DFT results

According to r²SCAN, an O atom (bonded to 1 In and 2 Ga; 2.63 Å from the defect) at an O vacancy holding one H (charge +1; as H on metal; the missing O was bonded to 2 In and 2 Ga; nearest metals Ga at 1.9 Å, In at 2.2 Å, Ga at 2.6 Å, In at 2.8 Å and In at 3.5 Å) in a-InGaZnO4 (cooling rate 270 K/ps) (remark: not checked against measurements; a learned potential made the glass; without the cell's charged background, about 0.2 eV higher per unit of positive charge; with the core hole its sign may differ) has an initial-state O 1s binding-energy shift (relative to its element's mean in the defect-free film) of 0.03 eV and an initial-state O 1s binding-energy shift (relative to the same atom without the defect) of 0.12 eV.